Compound; Case; Method; Remark; Result
(101)-oriented α-cristobalite SiO2 with a single-silanol surface concentration of 4.9 × 10¹⁴ cm⁻²; "surface O atom (bonded to Si, and to Mo of the adsorbate; 0.4 Å below the adsorbate-free surface's top heavy atom) beside the adsorbed product of the step O-H* + Mo(NMe2)4 → O-Mo(NMe2)3* + HNMe2, coverage 0.61 × 10¹⁴ cm⁻²"; r2SCAN ΔSCF on r2SCAN+rVV10 geometries; "its lab check passed, but had no case like this; the product may have lower forms"; "core-level O 1s binding energy (from the vacuum level of the adsorbate-free surface, calibrated to one measured line) 536.43 eV; core-level O 1s binding-energy shift (relative to the substrate's own line) -1.55 eV; initial-state part of the O 1s shift (relative to the substrate's own line) -0.60 eV; final-state (screening) part of the O 1s shift (relative to the substrate's own line) -0.95 eV"
baddeleyite-type hafnium oxide; palladium on the hafnium site, charge -1, spin 1/2, about C1 symmetry, nucleus: O with 3 Hf at 2.14 to 2.29 Å and 1 Pd at 2.19 Å, 2.19 Å from the atom with the most spin; r2SCAN on HSE06 geometries; -; "quadrupole coupling eQVzz/h of ¹⁷O -3.26 MHz; net spin on the atom (in its Voronoi cell) 0.009 electrons"